Calculated properties

* the reaction Ni(CH2CHCH2)2* → Ni(CH2CHCH2)(CH2CHCH)* + H* on Ni/Si-terminated NiSi(111) precovered with 2.6 N(CH3)2 per nm², 1.16 nm² cell: rev-vdW-DF2 (remark: the layer rearranges into a higher form than its reference, and a lower one may exist) transition-state C–H bond length for the bond being broken 1.45 Å, ν$_{imag}$ of the transition state (magnitude, slab frozen) 1204 1/cm, net Bader charge of the adsorbate at the transition state -2.00 e, zero-point energy contribution to the forward activation barrier -0.18 eV
* elementary step cod* → cyclo[CCH$_2$CH$_2$CHCHCH$_2$CH$_2$CH]* + H* on the Ir(100) surface, cod: 1,5-cyclooctadiene: rev-vdW-DF2 transition-state C–H bond length for the bond being broken 1.51 Å, ν$_{imag}$ of the transition state (magnitude, slab frozen) 974 1/cm, net Bader charge of the adsorbate at the transition state -0.11 e, zero-point energy contribution to the forward activation barrier -0.19 eV